First-principles data

Si, substitutional Ga atom adjacent to Mn in an interstitial position, charge 0, spin 2, about Cs symmetry, nucleus: Si with 4 Si at 2.34 to 2.43 Å and 1 Mn at 2.45 Å, 2.45 Å from the atom with the most spin by r2SCAN on HSE06 geometries (remark: the isotropic part lacks core polarization) → ²⁹Si a_iso 11.7 MHz, axial component b of the ²⁹Si hyperfine tensor (A∥ = a + 2b) 1.47 MHz
HfSiO4 (I41/amd), N substitutional on O adjacent to a N substitutional on O, charge +1, spin 1/2, about C1 symmetry, nucleus: Si with 3 O at 1.62 Å and 1 N at 1.76 Å, 2.56 Å from the atom with the most spin by DD-PBE0 on HSE06 geometries (remark: a lower, rearranged state exists; the isotropic part lacks core polarization) → ²⁹Si a_iso -62.7 MHz, axial component b of the ²⁹Si hyperfine tensor (A∥ = a + 2b) -6.68 MHz
3C-SiC, Mn substitutional on Si, 3C polytype, charge -1, spin 2, about Cs symmetry, nucleus: Si with 4 C at 1.86 to 1.90 Å, 3.07 Å from the atom with the most spin, mean of 4 alike, the higher in isotropic coupling's size of 2 such by r2SCAN on HSE06 geometries (remark: the isotropic part lacks core polarization) → ²⁹Si a_iso -8.53 MHz, axial component b of the ²⁹Si hyperfine tensor (A∥ = a + 2b) -0.54 MHz
ZrSiO4 (I41/amd), Y substitutional on Zr adjacent to an Y substitutional on Zr, charge -1, spin 1/2, about Cs symmetry, nucleus: Si with 4 O at 1.58 to 1.68 Å, 1.68 Å from the atom with the most spin by r2SCAN on HSE06 geometries (remark: the isotropic part lacks core polarization) → ²⁹Si a_iso 26.2 MHz, axial component b of the ²⁹Si hyperfine tensor (A∥ = a + 2b) -0.68 MHz
HfO2 (Pca21), Si on Hf's site next to a vacancy of O, charge -1, spin 1/2, on the O site with 3 Hf at a mean 2.10 Å, about C1 symmetry, nucleus: Si with 2 O at 1.74 to 1.75 Å, part of the defect and with the most spin by r2SCAN on HSE06 geometries (remark: the electron may be partly the host's own; the isotropic part lacks core polarization) → ²⁹Si a_iso -735 MHz, axial component b of the ²⁹Si hyperfine tensor (A∥ = a + 2b) -60.4 MHz
GaAs, Si substitutional on Ga adjacent to H in an interstitial position, charge +1, spin 1/2, about C3v symmetry, nucleus: Si with 1 H at 1.54 Å and 3 As at 2.36 Å, part of the defect, 3.4 Å from the atom with the most spin by r2SCAN on HSE06 geometries (remark: this charge is never the stable one; the isotropic part lacks core polarization) → ²⁹Si a_iso -254 MHz, axial component b of the ²⁹Si hyperfine tensor (A∥ = a + 2b) -27.2 MHz
β-Si3N4, Ag in an interstitial position, charge -2, spin 1/2, about Cs symmetry, nucleus: Si with 4 N at 1.67 to 1.74 Å, 5.55 Å from the atom with the most spin by PBEsol on HSE06 geometries (remark: this charge is never the stable one; the isotropic part lacks core polarization) → ²⁹Si a_iso -16.2 MHz, axial component b of the ²⁹Si hyperfine tensor (A∥ = a + 2b) -0.92 MHz
low quartz (SiO2), Ga substitutional on Si adjacent to Na in an interstitial position, charge +1, spin 1/2, about C1 symmetry, nucleus: Si with 4 O at 1.60 to 1.62 Å, 3.68 Å from the atom with the most spin by HSE06 (remark: HSE06, which gave the structure, may spread the hole too far; the isotropic part lacks core polarization) → ²⁹Si a_iso 3.47 MHz, axial component b of the ²⁹Si hyperfine tensor (A∥ = a + 2b) -0.25 MHz
zinc-blende SiGe (F-43m), Zn on Si's site, an ordered alloy, charge 0, spin 1, about C3v symmetry, nucleus: Si with 4 Ge at 2.40 to 2.41 Å, 2.4 Å from the atom with the most spin, mean of 6 alike by r2SCAN on HSE06 geometries (remark: probably depends on the cell's size; the isotropic part lacks core polarization) → ²⁹Si a_iso -3.41 MHz, axial component b of the ²⁹Si hyperfine tensor (A∥ = a + 2b) -1.80 MHz
cubic Y2O3 (Ia-3), Si substitutional on Y adjacent to H in an interstitial position, charge +1, spin 1/2, on the Y site with 6 O at a mean 2.28 Å, about C1 symmetry, nucleus: Si with 3 O at 1.66 to 1.67 Å, part of the defect and with the most spin by HSE06 (remark: this charge is never the stable one; the isotropic part lacks core polarization) → ²⁹Si a_iso -864 MHz, axial component b of the ²⁹Si hyperfine tensor (A∥ = a + 2b) -49.0 MHz
sinoite (Si2N2O), Mn substitutional on Si, charge -2, spin 5/2, about C1 symmetry, nucleus: Si with 1 O at 1.56 Å and 3 N at 1.75 Å, 3.13 Å from the atom with the most spin by r2SCAN on HSE06 geometries (remark: the isotropic part lacks core polarization) → ²⁹Si a_iso -5.55 MHz, axial component b of the ²⁹Si hyperfine tensor (A∥ = a + 2b) -0.50 MHz
GaP, Si substitutional on Ga adjacent to H in an interstitial position, charge +1, spin 1/2, about C3v symmetry, nucleus: Si with 1 H at 1.63 Å and 3 P at 2.24 Å, part of the defect, 3.25 Å from the atom with the most spin by PBEsol on HSE06 geometries (remark: this charge is never the stable one; the isotropic part lacks core polarization) → ²⁹Si a_iso -256 MHz, axial component b of the ²⁹Si hyperfine tensor (A∥ = a + 2b) -37.3 MHz